DFT results

In0.25Ga0.75As/GaAs0.625Sb0.375 on GaAs(001) | HSE06 + spin-orbit coupling | band offset CBM(GaAs0.625Sb0.375) − CBM(In0.25Ga0.75As): 0.341 eV | band offset VBM(In0.25Ga0.75As) − VBM(GaAs0.625Sb0.375): -0.432 eV | theoretical Eg(In0.25Ga0.75As): 0.950 eV | theoretical Eg(GaAs0.625Sb0.375): 0.859 eV
Ga2O3(01−12) (corundum structure)–Ir(111) interface | r²SCAN+rVV10 | interfacial distance: 2.05 angstrom